## 2H-ScCuO2 (space group P6_3/mmc, #194), [1-100] axis strained uniaxially by -1%
r2SCAN meta-GGA results
lowest ω_opt(Γ) (< 0 if imaginary): 52.45 1/cm
average high-frequency dielectric constant: 5.516
directionally averaged long-wavelength refractive index: 2.349

## Tl2Au2Se3S (space group Amm2, #38), +2.4% strain along [010], no Poisson relaxation
AM05 results
D(E) averaged from about 0.2 eV below to about 0.2 eV above EF: 0.067 states/eV per atom

## Cs2SnCl2I2 (space group I4/mmm, #139)
DFT (PBEsol) results
remark: without LO-TO splitting
highest Γ-point phonon frequency: 111 1/cm

## WMo2 (space group Fmmm, #69)
TM results
cell volume per atom: 16 A^3/atom

## RbSrTlCl6 (space group P312, #149), at the lattice parameters of CsSrTlCl6
HISS results
theoretical bandgap: 4.3 eV

## ordered SrS0.75Se0.25 (space group Pm-3m, #221)
GLLB-SC results
average electron effective mass: 0.45 mₑ

## Ga2Al2N3P (space group P3m1, #156)
HSE06 hybrid DFT results
remark: without LO-TO splitting
highest Γ-point phonon frequency: 755 1/cm

## Li2HgPbO4 (space group I-42m, #121)
HSE06 hybrid DFT results
theoretical direct band gap: 1.711 eV